Calculated properties

Formula; Space group; Functional; Result
cubic Zr4C3N; Pm-3m; DFT (r2SCAN); "average Bader charge of Zr 2.02 e; average Bader charge of C -2.06 e; average Bader charge of N -1.89 e"
tetragonal Nb5Ta4Zr; P4/mmm; DFT (r2SCAN); "average Bader charge of Zr 0.70 e; average Bader charge of Ta -0.12 e; average Bader charge of Nb -0.05 e"